## Cl migration along the Σ5 (310)[001] symmetric tilt grain boundary in fcc Rh
RPBE results
remark: the same calculation in r2SCAN missed its lab check; may depend on the cell's width
activation enthalpy of diffusion in the [001] direction, including any defect formation enthalpy: 1.24 eV
activation energy difference relative to bulk diffusion, along the easiest direction: -1.36 eV
activation energy in the easiest direction minus the bulk value, plus the segregation energy: -2.81 eV